Computed values

RhPt4Cu7 in P-3m1 / MACE-MPA-0 (machine-learned potential) / formation enthalpy -0.10 eV/atom
Mg2Pd3Sn2 in R3m / PET-OMat-S (machine-learned potential) / bulk modulus B 89 GPa
Ta7Mo in P4/mmm / rev-vdW-DF2 / density of states within about 0.4 eV of the Fermi energy 1.211 states/eV per atom
Y3PSbAs in C2/m / r²SCAN+D3(BJ) (remark: doubtful: it includes the strain energy of another functional's geometry) / E_mix (ref. Y3PSb2 and Y3PAs2, both P-3m1) 24.43 meV per atom
KNaCdSnS4 in I-4, gold-on-cadmium substitution (Au_{Cd}), substituted fraction x = 1/4 / HSE / energy of substitution 2.06 eV
Ni5Al in Cmmm, copper-on-nickel substitution (Cu_{Ni}) (site 2 of 3), substituted fraction x = 1/30 / r²SCAN / lattice parameter a 3.525 Å / cell length b 10.52 Å / unit cell dimension c 3.507 Å / average distance from the impurity site to the 12 nearest atoms 2.493 Å / ΔV_atom/V_atom 0.247 %
Pd5Sn, (110) film, about 9 Å thick ({111} on the underlying cubic axes), with Ni for the outermost Pd / HSE / net magnetic moment μ 0.43 μB per atom
BaNiSn in P213 / PET-OMat-S (machine-learned potential) / Hill shear modulus 13.20 GPa / Young's modulus E in the Hill approximation 35.95 GPa / elastic stiffness coefficient c11 61.16 GPa / elastic stiffness coefficient c12 34.53 GPa / elastic stiffness coefficient c44 13.12 GPa / Voigt-Reuss-Hill Poisson ratio ν_VRH 0.362
Na4LiSbO5 in Cm / HSE / mass density 3.559 g/cc / average nearest-neighbor distance 2.063 Å / lattice parameter a 10.69 Å / cell length b 4.266 Å / unit cell dimension c 6.427 Å / lattice parameter β (conventional cell) 106.9 deg
SrMg5Ni2 in C2/m / r²SCAN / density of states within about 0.4 eV of the Fermi energy 0.531 states/eV per atom
InAl5As5Sb in Cm, neutral arsenic-site vacancy (V_{As}) (site 2 of 5), simulation box of 36 atoms / revTPSS (remark: doubtful: the moment doesn't fit the electron count, so bands are partly filled on this k-mesh) / total spin magnetic moment of the cell 0.500 μB / largest local magnetic moment (spin contribution) 0.031 μB
BaSn2O3 in C2/c, arsenic-on-oxygen substitution (As_{O}) (site 2 of 2), substituted fraction x = 1/18 / GGA-PBEsol (remark: doubtful) / total spin magnetic moment of the cell 0.453 μB / largest local magnetic moment (spin contribution) 0.088 μB
Ti5Cr2C2N5 in R3m / GGA-PBEsol / lattice parameter a 2.981 Å / unit cell dimension c 50.01 Å
Mg2HfSnO6 in R3, neutral tin-site vacancy (V_{Sn}), simulation box of 40 atoms / optB88-vdW / total spin magnetic moment of the cell 4 μB / largest local magnetic moment (spin contribution) 0.570 μB
MnFe4PdNi4 in P4mm / PBEsol+DMFT / long-time d-shell moment in the paramagnet (maximum over sites) 3.346 μB / max. d-shell μ_inst 3.544 μB
Au7Bi in Fm-3m, neutral antisite gold on the bismuth sublattice (Au_{Bi}), simulation box of 32 atoms / r²SCAN+rVV10 / density of states within about 0.4 eV of the Fermi energy 0.276 states/eV per atom
Sr2IrCu3Ga4 in P-4m2 / GGA-PBEsol / density of states within about 0.4 eV of the Fermi energy 0.481 states/eV per atom
AcScTeO6 in P312, (11-20) surface, 8.0 Å film / r²SCAN+rVV10 / E_surf 1.52 J m⁻²
MgInVCl6 (11-20) in P312, 6.3-Å-thick slab / r²SCAN (remark: doubtful: the result may have an error that comes from the set-up or the analysis) / largest local magnetic moment (spin contribution) 1.767 μB
Ge2C in I41/amd, neutral oxygen interstitial (O_{i}), simulation box of 30 atoms / r²SCAN / density of states within about 0.4 eV of the Fermi energy 0.092 states/eV per atom
Sn5Ge4Si3 in Pm, neutral germanium-site vacancy (V_{Ge}) (next to 2 Si and 2 Sn), simulation box of 24 atoms / optB88-vdW / computed energy separation between the highest filled and lowest empty states 0.000 eV
K3H2F in Immm, (100) surface, 5.8 Å film / HISS / ionization potential (IP) 4.36 eV
RuRhNiAl3 in P4mm / vdW-DF3-opt2 / density of states within about 0.4 eV of the Fermi energy 0.321 states/eV per atom
MgAlB4 in P6/mmm / r²SCAN / V/N 8.9 A^3/atom